{"compound": "Ba3Au2Zn2Sb4", "space_group": "P-3m1", "method": "r²SCAN+rVV10", "bulk modulus [GPa]": 50}